Simulation summary

According to HSE06 hybrid DFT, CsRbInGaO4 (I-4) (remark: doubtful: it includes the strain energy of another functional's geometry) has an energy of mixing from CsRbGa2O4 and CsRbIn2O4 in the I-4 structure of 4.855 meV/atom.